Simulation summary

Calculations on the reaction C2* → 2 C* on Al/Ru-terminated RuAl(110) with RPBE//rev-vdW-DF2 (remark: not checked against measurements) yield a reaction energy (each species adsorbed separately) of -0.80 eV.
Calculations on the reaction MoCp(CO)2(NO)* → Mo(CO)2(NO)* + (Cp)* on Mo(321) precovered with 6.6 CO per nm² (1.67 nm² cell) with harmonic transition-state theory on rev-vdW-DF2 (remark: this method missed its lab check on clean surfaces' barriers; the layer rearranges into a higher form than its reference, and a lower one may exist; only an estimate, as no saddle converged; may be too fast, as any rise to the separated fragments isn't counted) yield a log10 of the forward rate constant in s⁻¹ (200 °C) of -24.6, a log10 of the forward rate constant in s⁻¹ (300 °C) of -17.9, a log10 of the forward rate constant in s⁻¹ (400 °C) of -13.2 and a log10 of the reaction probability per collision from the gas (300 °C, if the layer doesn't block it) of 0.0.